crystal; space group; system; theory; remark; result; experiment
AlGaSbAs; Cm; -; PET-OMat-S (machine-learned potential); -; lowest optical phonon at the zone centre (negative if imaginary) 50.42 cm⁻¹; -
α-quartz-type BeF2; -; +1.5% biaxial strain in the (0001) plane; DFT-PBEsol; -; "lattice constant a 4.815 Å; lattice constant c 5.185 Å; density 2.249 g/cm³; mean distance to the nearest neighbour 1.554 Å; shortest distance from Be to its first shell of neighbours 1.554 Å; longest distance from Be to its first shell of neighbours 1.557 Å"; "unstrained BeF2 (amorphous): density 1.986 g/cm³ (298 K); unstrained BeF2 (quartz type, P3121): a = 4.75, c = 5.188 Å"
sodium chromium cobalt oxide (Na3Cr2Co2O8); Pmmn; -; PBE+U; -; formation energy -1.87 eV/atom; -
WSO6; P4/mmm; -; MACE-MPA-0 (machine-learned potential); -; "elastic constant C44 79.89 GPa; Poisson's ratio (Hill average) 0.232; longitudinal speed of sound in a polycrystal 8.286 km/s; transverse speed of sound in a polycrystal 4.896 km/s; elastic Debye temperature 701.5 K"; -
defect chalcopyrite ZnIn2Se4; -; -1% biaxial strain in the (001) plane; DFT-PBE; -; strain normal to the (001) plane 0.951 %; -
PtNiSi2; Pmc21; -2% uniaxial strain along [010]; r²SCAN+rVV10; doubtful: it includes the strain energy of another functional's geometry; energy relative to the unstrained cell 0.315 meV/atom; -
yttrium tantalum boride (YTaB4); Pmmm; -; DFT-r2SCAN; doubtful: it includes the strain energy of another functional's geometry; formation energy -0.72 eV/atom; -
L10 PdPt; P4/mmm; -; PET-OMat-S (machine-learned potential); without LO-TO splitting; highest zone-center phonon 200 cm-1; -